Calculated properties

Calculations on MgNb2O4 in P-31m with r²SCAN yield a volumetric mass density of 5.83 g/cm^3 and an energy of cohesion of 6.43 eV per atom.
With r²SCAN, we obtain for the titanium boride Ti3B2 in Pnnm, no. 58 a volumetric mass density of 4.56 g/cm^3, an energy above the convex hull of competing phases of 18 meV/atom, an energy of cohesion of 5.98 eV per atom and a DOS at E_F of 0.52 per eV per atom.
Calculations on the lanthanum magnesium platinum silicide La3Mg3PtSi2 in P-62m, no. 189 with r²SCAN yield a total magnetic moment per atom of 0.0 Bohr magnetons per atom.
Calculations on intermetallic Th5Pt4Cd in Pmmm, no. 47 with r²SCAN yield a bulk elastic modulus of 91 GPa.
With r²SCAN, we obtain for TaNbPd in P4/nmm a total magnetic moment per atom of 0.0 Bohr magnetons per atom.
Calculations on SnGeSe2 in Pmc21, no. 26 with HSE06 yield a calculated direct band gap of 1.48 eV.
Calculations on the strontium gold oxide Sr3Au2O4 in C2/m, no. 12 with r²SCAN yield a ΔH_f of -2.0 eV per atom.
With r2SCAN+U, we obtain for LaCuTc2O6 in P42/nmc a largest local moment of 1.49 Bohr magnetons, a μ_0M of 0.00 T and a lowest energy among non-FM spin configurations, referenced to FM of -178 meV per magnetic atom.
Calculations on Ni2AlSi in P4/mmm with r²SCAN yield a bulk elastic modulus of 193 GPa.
With r²SCAN, we obtain for the intermetallic Mn3Fe(1 0 0) surface in Immm, no. 71 an E_surf of 1.8 J/m2.
Calculations on Ni2SiO5 in C2/m, no. 12 with r2SCAN+U yield a volumetric mass density of 4.00 g/cm^3 and an energy above the convex hull of competing phases of 26 meV/atom.
With r²SCAN, we obtain for the lithium beryllium phosphide LiBe4P3 in R-3m, no. 166 a modulus of rigidity of 56 GPa and a Young modulus of 133 GPa.